{"formula": "zinc-blende GaAs", "sg": "F-43m", "case": "As on Ga's site next to Be on Ga's site, charge 0, spin 1/2, about Cs symmetry, nucleus: As with 4 As at 2.52 to 2.58 Å, part of the defect, 2.58 Å from the atom with the most spin", "xc": "HSE06 hybrid DFT", "quadrupole coupling constant e²qQ/h of ⁷⁵As [MHz]": -19.4, "quadrupolar asymmetry parameter ηQ": 0.04, "integrated spin magnetization in the atom's Voronoi volume [electrons]": 0.043, "atomic s spin population ρs (PAW sphere) [electrons]": 0.112, "p-orbital spin population in the atom's PAW sphere [electrons]": -0.040, "d-projected spin magnetization within the atom's PAW sphere [electrons]": 0.001}